Formula; Symmetry; System; Functional; Mean isomer shift δ with respect to metallic iridium [mm/s]
ScIrSn; P-62m; 193Ir Mössbauer spectrum; r2SCAN meta-GGA; 0.34
Ba2HfIrO6; R-3m; 193Ir Mössbauer effect; r2SCAN meta-GGA; -0.93
Y2HfIr4Si3; P-4m2; 193Ir Mössbauer effect; r2SCAN meta-GGA; 0.84
Mn3CoIr12; P4/mmm; 193Ir Mössbauer effect; r2SCAN meta-GGA; 0.45
MgIr3B; P-62m; 193Ir Mössbauer effect; r2SCAN meta-GGA; 0.11
Ta4Ni4Ir5; I4/m; 193Ir Mössbauer effect; r2SCAN meta-GGA; 1.01
La3Ir3Si2; Pnma; 193Ir Mössbauer effect; r2SCAN meta-GGA; 1.31
MnCoIr6; P4/mmm; 193Ir Mössbauer spectrum; r2SCAN meta-GGA; 0.46
Y5Ir4Au; P4/mmm; 193Ir Mössbauer effect; r2SCAN meta-GGA; 1.46
Nb3V5Ir4B8; Pm; 193Ir Mössbauer effect; r2SCAN meta-GGA; 0.88
Ba4AlIr2O10; Cmc21; 193Ir Mössbauer spectrum; r2SCAN meta-GGA; -0.40
LaIrO5; P-1; 193Ir Mössbauer effect; r2SCAN meta-GGA; 1.37
Co2Rh3Ir4; C2/m; 193Ir Mössbauer effect; r2SCAN meta-GGA; 0.49
Ir2SnP; P2_1/c; 193Ir Mössbauer effect; r2SCAN meta-GGA; -0.69
Sc2FeIr5B2; P4/mbm; 193Ir Mössbauer spectrum; r2SCAN meta-GGA; 0.12
GeIrTe; P2_1; 193Ir Mössbauer effect; r2SCAN meta-GGA; -0.30